Computed values

## Cl12 Rb1 V3 (space group P-3, No. 147)
r2SCAN+U+rVV10 results
net moment: 0.2 μB/atom

## Ba1 F6 Fe1 K1 (space group P312, No. 149)
r2SCAN+U results
net moment: 0.0 μB/atom

## Cl12 Tl5 V3 (space group P-62m, No. 189)
r2SCAN+U+rVV10 results
net moment: 0.4 μB/atom

## Cl6 Pa1 Sc1 (space group C2/m, No. 12)
r2SCAN+rVV10 results
net moment: 0.0 μB/atom

## Yb2RhOsO6 (space group C2/m)
r2SCAN results
net moment: 0.3 μB/atom

## Zr3Ni12In (space group P4/mmm)
r2SCAN results
net moment: 0.0 μB/atom

## B1 Bi1 Ti4 (space group P2_1/m, No. 11)
r2SCAN results
net moment: 0.0 μB/atom

## Sr2MnPt4Ge3 (space group P-4m2)
r2SCAN results
net moment: 0.0 μB/atom

## Au6 Cr1 Cu1 (space group P4/mmm, No. 123)
r2SCAN results
net moment: 0.6 μB/atom

## Ag1 F4 Hg1 (space group I4/mcm, No. 140)
r2SCAN results
net moment: 0.0 μB/atom

## Ag1 F6 Ru1 Tl1 (space group C2, No. 5)
r2SCAN results
net moment: 0.0 μB/atom

## Co2 Ni5 Rh4 (space group C2/m, No. 12)
r2SCAN results
net moment: 1.1 μB/atom

## BaFeAl4 (space group Pmma)
r2SCAN results
net moment: 0.0 μB/atom

## Cr5 La4 O15 Sr1 (space group C2/m, No. 12)
r2SCAN+U results
net moment: 0.0 μB/atom

## Ir1 Ni1 Pd1 Rh1 (space group P4mm, No. 99)
r2SCAN results
net moment: 0.0 μB/atom

## FeZn2Al (space group I4/mmm)
r2SCAN results
net moment: 0.0 μB/atom

## Cs1 Lu1 Mn1 S3 (space group Cmcm, No. 63)
r2SCAN+rVV10 results
net moment: 0.0 μB/atom

## F6 Fr2 Mo1 Na1 (space group Fm-3m, No. 225)
r2SCAN+U results
net moment: 0.3 μB/atom

## Te4 U1 Yb1 (space group Imm2, No. 44)
r2SCAN+rVV10 results
net moment: 0.0 μB/atom

## Ag1 Ba1 Ce1 S2 Se1 (space group Cmcm, No. 63)
r2SCAN+rVV10 results
net moment: 0.0 μB/atom

## neptunium monocarbide (NpC) (space group R-3m, No. 166)
r2SCAN results
net moment: 1.5 μB/atom
experimental value: NpC (NaCl type, Fm-3m): saturation moment per atom 1.1 μB (extrapolated to 0 K)

## Co1 Ga2 Pt9 (space group P4/mmm, No. 123)
r2SCAN results
net moment: 0.3 μB/atom

## Al2 Co1 V1 (space group P4/mmm, No. 123)
r2SCAN results
net moment: 0.0 μB/atom

## B2 Cu5 O10 Sn1 (space group P2_1/c, No. 14)
r2SCAN+U results
net moment: 0.1 μB/atom